[DFT (r2SCAN)] ordered Cd₀.₈Zn₀.₂S₀.₈Te₀.₂ (space group No. 160), substitutional Au on the Cd site (site 4 of 4), 1 in 16: a = 4.135 Å, unit-cell parameter c = 52.01 Å, average nearest-neighbor distance at the 4-coordinate dopant site = 2.513 Å, atomic volume change ΔΩ/Ω0 = -1.043 %
[N12] AlAs₃Ga₅N₃ (space group No. 157): near-Fermi-level density of states (DOS, window half-width ≈ 0.4 eV) = 0.122 states/eV per atom